Calculated properties

Q: What does r2SCAN meta-GGA give for Al5P4As [I-4, tetragonal] (remark: without LO-TO splitting)?
A: The highest phonon wavenumber at q = 0 (without LO–TO splitting) is 437 1/cm.